| crystal | space group | case | functional | remark | result | observed |
|---|---|---|---|---|---|---|
| hematite (Fe2O3) | - | at 5 gigapascals | r2SCAN | doubtful: the run may have ended in a false, metastable or unconverged electronic or spin state | cell length a 4.761 Å; c-axis lattice parameter 13.07 Å; density 6.199 g cm⁻³; mean nearest-neighbour distance 1.880 Å; minimum distance from O to its nearest neighbors 1.880 Å; longest O bond length in the first coordination shell 1.947 Å | Fe2O3 (hematite, R-3c) at ambient pressure: a = 5.035 Å; Fe2O3 (α (hematite), R-3c) at ambient pressure: density 5.26 g/cm³ |
| InGa6P4Sb3 | Cm | +1.5% strain applied along the [010] axis | r2SCAN | - | cell length a 13.64 Å; unit cell dimension b 4.152 Å; c-axis lattice parameter 12.18 Å; density 4.942 g cm⁻³; mean nearest-neighbour distance 2.438 Å; minimum distance from P to its nearest neighbors 2.352 Å | - |
| Zr4ZnCdO | P-1 | - | r2SCAN | - | cell length a 5.987 Å; unit cell dimension b 6.730 Å; c-axis lattice parameter 6.993 Å; density 7.166 g cm⁻³; mean nearest-neighbour distance 2.378 Å | - |
| Pd2AuMg | P4_2/mmc | +1% strain applied along the [110] axis | r2SCAN | - | cell length a 6.519 Å; c-axis lattice parameter 6.020 Å; density 11.27 g cm⁻³; mean nearest-neighbour distance 2.719 Å; minimum distance from Pd to its nearest neighbors 2.685 Å; longest Pd bond length in the first coordination shell 3.362 Å | - |
| Nb2V2C3 | C2/m | - | r2SCAN | - | cell length a 10.39 Å; unit cell dimension b 3.073 Å; c-axis lattice parameter 5.218 Å; density 6.736 g cm⁻³; mean nearest-neighbour distance 2.057 Å; β (conventional cell) 106.6 deg | - |
| hexagonal La2O2S | - | - | r2SCAN | - | cell length a 4.054 Å; c-axis lattice parameter 6.955 Å; density 5.734 g cm⁻³; mean nearest-neighbour distance 2.541 Å; minimum distance from La to its nearest neighbors 2.415 Å; longest La bond length in the first coordination shell 2.426 Å | a = 4.062, c = 6.943 Å (hexagonal), density 5.75 g/cm³ (hexagonal) |
| In2AlAsSb2 | F222 | +2% strain applied along the [001] axis | r2SCAN | - | cell length a 3.104 Å; unit cell dimension b 7.863 Å; c-axis lattice parameter 24.49 Å; density 6.390 g cm⁻³; mean nearest-neighbour distance 2.830 Å; minimum distance from In to its nearest neighbors 2.854 Å | - |
| AcCd2BiO6 | R3 | -2.4% biaxial strain in the (0001) plane | HSE06 | - | cell length a 5.696 Å; c-axis lattice parameter 15.95 Å; density 8.414 g cm⁻³; mean nearest-neighbour distance 2.153 Å; minimum distance from Ac to its nearest neighbors 2.394 Å; longest Ac bond length in the first coordination shell 2.580 Å | - |
| Pb5CdSeTe5 | P3m1 | -0.8% (0001) biaxial strain | HSE06 | - | cell length a 4.480 Å; c-axis lattice parameter 22.28 Å; density 7.996 g cm⁻³; mean nearest-neighbour distance 3.132 Å; minimum distance from Pb to its nearest neighbors 3.064 Å; longest Pb bond length in the first coordination shell 3.296 Å | - |
| TiW2NiSi4 | Pm | +1.2% strain applied along the [010] axis | r2SCAN | - | cell length a 4.772 Å; unit cell dimension b 4.063 Å; c-axis lattice parameter 5.737 Å; density 8.906 g cm⁻³; mean nearest-neighbour distance 2.399 Å; minimum distance from Ti to its nearest neighbors 2.539 Å | - |
| Au5In4Bi | P3m1 | - | r2SCAN | - | cell length a 4.524 Å; c-axis lattice parameter 13.24 Å; density 11.70 g cm⁻³; mean nearest-neighbour distance 2.803 Å | - |
| Ba3Au2Zn2P4 | P-3m1 | at 2 gigapascals | r2SCAN | - | cell length a 4.280 Å; c-axis lattice parameter 16.38 Å; density 6.778 g cm⁻³; mean nearest-neighbour distance 2.679 Å; minimum distance from Ba to its nearest neighbors 3.206 Å; longest Ba bond length in the first coordination shell 3.643 Å | - |
| BaNb2O6 | Pmma | -0.8% (010) biaxial strain | r2SCAN | - | cell length a 10.42 Å; unit cell dimension b 3.930 Å; c-axis lattice parameter 6.110 Å; density 5.561 g cm⁻³; mean nearest-neighbour distance 2.046 Å; minimum distance from Ba to its nearest neighbors 2.780 Å | unstrained BaNb2O6 (phase not stated): density 5.44 g/cm³ |
| Mg2In3MnS8 | R-3m | at 1 gigapascals | r2SCAN | - | cell length a 7.550 Å; c-axis lattice parameter 18.24 Å; density 3.898 g cm⁻³; mean nearest-neighbour distance 2.476 Å; minimum distance from S to its nearest neighbors 2.423 Å; longest S bond length in the first coordination shell 2.614 Å | - |
| Ti3Pd3Si2Ge | P-6 | - | r2SCAN | - | cell length a 6.488 Å; c-axis lattice parameter 3.709 Å; density 7.266 g cm⁻³; mean nearest-neighbour distance 2.521 Å | - |
| C6H5NO3 | P2_1/m | at 4 gigapascals | HSE06+D3 | - | cell length a 6.517 Å; unit cell dimension b 5.509 Å; c-axis lattice parameter 7.559 Å; density 1.851 g cm⁻³; mean nearest-neighbour distance 1.142 Å; minimum distance from C to its nearest neighbors 1.075 Å | - |